At the r2SCAN+rVV10 level, an antiparallel bilayer of WSi2N4 on MoSi2N4 with its upper layer shifted 7/12 of the cell's long diagonal from AbBcBbA AcCbCcA stacking (sites lettered from the bottom, anions in capitals, strained to a common lattice, AbBcBbA BaAcAaB is at 1/3) (remark: not checked against measurements) shows an energy relative to AbBcBbA BaAcAaB stacking of 40.51 meV per unit cell, an interlayer spacing between the facing atomic planes of 3.132 Å and an electrostatic potential step (vacuum above minus below) of 0.5 mV.

According to HSE06 ΔSCF, a Ga atom (bonded to 4 N at 1.95 to 1.97 Å; 3.7 Å from the defect's centre; 1.6 Å into the GaN from the interface at the N face (000-1) of GaN) at interstitial H (charge +1; 2.3 Å into the GaN from the interface at the N face (000-1) of GaN) in a stack of Al2O3 on (0001) GaN (remark: atoms' shifts narrowly missed their lab check; one small model of the interface; the glass has partly ordered) has a core-level Ga 2p binding-energy shift (relative to the mean line inside the GaN without the defect) of 0.62 eV.

At the ωB97M(2)//PBE0-D3(BJ) level, the gas-phase reaction Ir(thd)(C2H4)2 + H2 → IrH(C2H4)2 + Hthd (thd: 2,2,6,6-tetramethyl-3,5-heptanedionato) (remark: not checked against measurements) shows a reaction enthalpy at 298 K of 158.6 kJ/mol.

At the ωB97M-V//r2SCAN+rVV10 level, a full inhibitor layer of acetic acid (bound by AcOH + NH2* → C2H3O2* + NH3) on amorphous Si3N4 with 4.3 NH2 and 4.3 NH per nm² (1.16 nm² cell, 4.3 molecules per nm²) (remark: r2SCAN+rVV10 missed its lab check on layers' densities and losses; one patch of a glass that a learned potential made; the slab has a lower form) shows a mean reaction energy per molecule of -0.59 eV and a reaction energy of putting back the most weakly held molecule of -0.50 eV.

According to r²SCAN, an O atom (bonded to 1 In, 1 Ga and 2 Zn; to 1 In, 1 Ga and 1 Zn without the defect; 3.50 Å from the defect) at interstitial H (charge +1; as a hydroxyl; nearest metals Zn at 2.5 Å, In at 2.6 Å, Zn at 2.6 Å, Ga at 2.7 Å and Zn at 2.9 Å) in InGaZnO4 (amorphous, low density, 5.53 g/cm³) (remark: such values missed their lab check; a learned potential made the glass; the structure isn't a minimum in HSE06; includes a lasting rearrangement of the glass) has a quadrupole coupling C_Q of ¹⁷O of -3.13 MHz and a field-gradient asymmetry η of 0.89.

At the PBE0-D3(BJ) level, the gas-phase reaction CrCl2 → CrCl + Cl shows a Cr-Cl distance to the leaving ligand in the reactant of 2.167 Å, a total Wiberg-Mayer bond order to the leaving ligand of 0.77, a relaxed force constant of the bond that breaks of 229 N/m, a Bader charge on the leaving ligand in the reactant of -0.64 e and an electronic dissociation energy to unrelaxed fragments of 369 kJ/mol.

According to PBEsol, orthorhombic Pca2₁ HfO2 ((111) film with ε_xx = ε_yy = +1% in the film plane, monodomain, index 1 for the long axis, index 3 for the polarization direction relative to fluorite) (remark: not checked against measurements) has an elastic constant C44 of 89 GPa, an elastic constant C55 of 85 GPa and an elastic constant C66 of 127 GPa.

According to r²SCAN, GaN (wurtzite), Sb content 4.17% of cation sites (fully relaxed Ga46Sb2N48 supercell, one special quasi-random structure) (remark: not checked against measurements) has a static permittivity perpendicular to c (at fixed strain) of 11.40 and a static permittivity along c (at fixed strain) of 12.68.